Relaxed structures from a DFT study of these cases:
- solid Co(C9H21Si2)2 (C9H21Si2 has SMILES C[Si](C)(C)C=C[CH-][Si](C)(C)C); molecular crystal
- gaseous Co(C9H21Si2)2 (C9H21Si2 has SMILES C[Si](C)(C)C=C[CH-][Si](C)(C)C)

They can include metastable forms, forms that only their symmetry keeps from distorting, and reference structures, such as a clean host or a free molecule. Many lattices were held, and may come from another functional.

The crystal (Co(C9H21Si2)2, net moment 4 μB), relaxed in rev-vdW-DF2 with the lattice free:
{"group": "P2_1/c", "cell": {"a": 12.048, "b": 10.208, "c": 20.985, "beta": 100.1}, "sites": [["C", "4e", 0.0101, 0.2323, 0.2156], ["C", "4e", 0.0208, 0.5734, 0.4171], ["C", "4e", 0.0999, 0.031, 0.9207], ["C", "4e", 0.1054, 0.646, 0.071], ["C", "4e", 0.1572, 0.5031, 0.7012], ["C", "4e", 0.1648, 0.0571, 0.8716], ["C", "4e", 0.172, 0.6796, 0.9395], ["C", "4e", 0.1754, 0.247, 0.6211], ["C", "4e", 0.2108, 0.1533, 0.4049], ["C", "4e", 0.2378, 0.6886, 0.8896], ["C", "4e", 0.2822, 0.6457, 0.5587], ["C", "4e", 0.3098, 0.6548, 0.2453], ["C", "4e", 0.327, 0.7193, 0.3914], ["C", "4e", 0.3431, 0.2116, 0.8123], ["C", "4e", 0.3459, 0.5669, 0.0497], ["C", "4e", 0.3872, 0.144, 0.9582], ["C", "4e", 0.4571, 0.62, 0.8081], ["C", "4e", 0.4693, 0.0989, 0.1571], ["Co", "4e", 0.175, 0.6359, 0.404], ["H", "4e", 0.0072, 0.0963, 0.037], ["H", "4e", 0.0206, 0.6716, 0.8039], ["H", "4e", 0.0412, 0.7242, 0.064], ["H", "4e", 0.0609, 0.6802, 0.269], ["H", "4e", 0.0642, 0.554, 0.0521], ["H", "4e", 0.0733, 0.2498, 0.7595], ["H", "4e", 0.0951, 0.6199, 0.9273], ["H", "4e", 0.097, 0.5776, 0.7122], ["H", "4e", 0.1253, 0.0364, 0.821], ["H", "4e", 0.1258, 0.1668, 0.5947], ["H", "4e", 0.1283, 0.0764, 0.9685], ["H", "4e", 0.134, 0.6341, 0.1236], ["H", "4e", 0.1428, 0.1226, 0.3654], ["H", "4e", 0.1738, 0.1606, 0.4493], ["H", "4e", 0.2056, 0.6409, 0.8429], ["H", "4e", 0.2075, 0.03, 0.2474], ["H", "4e", 0.2145, 0.551, 0.6729], ["H", "4e", 0.2147, 0.5714, 0.5531], ["H", "4e", 0.2203, 0.2021, 0.0869], ["H", "4e", 0.2393, 0.2023, 0.6589], ["H", "4e", 0.2408, 0.7258, 0.2311], ["H", "4e", 0.2717, 0.5582, 0.2508], ["H", "4e", 0.2744, 0.0745, 0.4125], ["H", "4e", 0.2827, 0.2459, 0.2721], ["H", "4e", 0.3154, 0.035, 0.5438], ["H", "4e", 0.3179, 0.6527, 0.6107], ["H", "4e", 0.3486, 0.1273, 0.0015], ["H", "4e", 0.35, 0.6093, 0.5343], ["H", "4e", 0.3575, 0.6484, 0.2051], ["H", "4e", 0.3739, 0.1191, 0.7949], ["H", "4e", 0.3747, 0.6925, 0.4394], ["H", "4e", 0.3873, 0.5486, 0.8018], ["H", "4e", 0.3888, 0.5796, 0.1002], ["H", "4e", 0.4091, 0.5808, 0.0181], ["H", "4e", 0.4135, 0.1359, 0.1136], ["H", "4e", 0.4153, 0.2204, 0.3231], ["H", "4e", 0.4199, 0.0959, 0.1967], ["H", "4e", 0.434, 0.0547, 0.9499], ["H", "4e", 0.4481, 0.2252, 0.9695], ["H", "4e", 0.4805, 0.0889, 0.6497], ["H", "4e", 0.4923, 0.5024, 0.647], ["H", "4e", 0.4974, 0.6153, 0.765], ["Si", "4e", 0.0789, 0.1375, 0.1554], ["Si", "4e", 0.2267, 0.6882, 0.029], ["Si", "4e", 0.2764, 0.1869, 0.8861], ["Si", "4e", 0.405, 0.7098, 0.3218]]}

A free molecule (18 C, 1 Co, 42 H and 4 Si atoms, net moment 1 μB), relaxed in rev-vdW-DF2:
65
pbc="F F F"
H -4.689 -1.016 2.107
H -4.368 -2.766 2.032
H -4.142 -1.755 0.584
H -0.115 -2.8 1.723
H -1.251 -2.932 0.359
H -1.552 -3.833 1.86
H -1.006 -1.296 4.34
H -2.315 -2.5 4.457
H -2.69 -0.757 4.522
H 2.419 2.128 -0.528
H 3.298 3.228 0.567
H 1.525 3.299 0.468
H 3.871 -0.393 1.014
H 3.686 -0.459 2.781
H 4.681 0.813 2.038
H 3.082 2.918 3.633
H 2.095 1.615 4.341
H 1.307 2.978 3.515
H -4.407 2.748 -2.046
H -4.216 1.707 -0.614
H -4.705 0.998 -2.171
H -2.269 2.527 -4.419
H -0.952 1.335 -4.269
H -2.623 0.781 -4.512
H -0.163 2.804 -1.565
H -1.395 2.96 -0.289
H -1.581 3.841 -1.82
H 1.24 -2.976 -3.529
H 3.014 -2.928 -3.675
H 2.024 -1.619 -4.367
H 2.418 -2.131 0.496
H 3.28 -3.234 -0.609
H 1.509 -3.301 -0.486
H 3.863 0.38 -1.068
H 3.65 0.448 -2.832
H 4.649 -0.83 -2.106
H -0.621 2.061 1.708
H -0.649 -2.058 -1.694
H -2.691 0.878 1.414
H 0.751 -0.717 1.994
H -2.712 -0.869 -1.372
H 0.724 0.717 -2.004
C -4.021 -1.781 1.679
C -1.18 -2.875 1.457
C -2.046 -1.513 4.046
C 2.389 2.614 0.459
C 3.758 0.223 1.917
C 2.178 2.304 3.485
C -4.061 1.76 -1.704
C -2.003 1.539 -4.008
C -1.245 2.887 -1.377
C 2.117 -2.308 -3.513
C 2.374 -2.618 -0.49
C 3.732 -0.235 -1.97
C -0.585 0.961 1.75
C -0.611 -0.958 -1.737
C -1.799 0.247 1.55
C 0.692 0.338 1.676
C -1.821 -0.242 -1.521
C 0.667 -0.337 -1.683
Si -2.23 -1.476 2.17
Si 2.254 1.355 1.855
Si -2.251 1.482 -2.14
Si 2.223 -1.359 -1.884
Co -0.505 0.002 0.005

A free molecule (18 C, 1 Co, 42 H and 4 Si atoms, net moment 1 μB), relaxed in rev-vdW-DF2:
65
pbc="F F F"
H -2.464 -4.523 1.313
H -2.231 -4.152 3.038
H -0.84 -4.135 1.928
H -1.388 0.03 2.854
H -0.238 -1.316 3.051
H -1.756 -1.296 3.975
H -4.624 -2.264 1.066
H -4.224 -0.594 1.526
H -4.435 -1.835 2.787
H -3.601 1.268 -2.891
H -3.657 3.046 -2.922
H -4.334 2.155 -1.536
H -0.576 1.361 -3.37
H 0.513 2.26 -2.289
H -0.593 3.138 -3.378
H -1.913 4.694 -0.982
H -0.853 3.915 0.213
H -2.619 3.794 0.377
H 4.233 -2.392 -2.587
H 4.437 -2.609 -0.828
H 4.086 -0.997 -1.488
H 1.578 -1.868 -3.796
H 0.057 -1.807 -2.879
H 1.199 -0.441 -2.811
H 2.212 -4.812 -0.778
H 1.945 -4.642 -2.53
H 0.585 -4.446 -1.398
H 4.508 1.941 1.321
H 3.703 1.274 2.759
H 3.907 3.035 2.592
H -0.313 2.54 2.011
H 0.868 3.425 3.014
H 0.69 1.665 3.191
H 1.187 3.773 -0.65
H 2.937 3.49 -0.779
H 2.305 4.594 0.462
H -1.789 -0.672 -1.965
H 1.737 -0.601 2.039
H -1.529 -2.69 -0.679
H -1.944 0.845 0.748
H 1.3 -2.72 0.98
H 2.013 0.585 -0.825
C -1.909 -3.885 2.019
C -1.308 -1.059 2.994
C -4.042 -1.652 1.774
C -3.51 2.172 -2.267
C -0.496 2.253 -2.727
C -1.79 3.8 -0.35
C 3.864 -2.071 -1.599
C 1.125 -1.539 -2.845
C 1.659 -4.244 -1.543
C 3.688 2.107 2.038
C 0.692 2.489 2.458
C 2.11 3.646 -0.066
C -1.797 -0.579 -0.867
C 1.747 -0.631 0.937
C -1.616 -1.761 -0.096
C -1.662 0.724 -0.312
C 1.463 -1.871 0.301
C 1.724 0.608 0.24
Si -2.205 -2.06 1.666
Si -1.834 2.238 -1.4
Si 2.017 -2.402 -1.419
Si 2.023 2.214 1.153
Co -0.02 -0.512 0.029
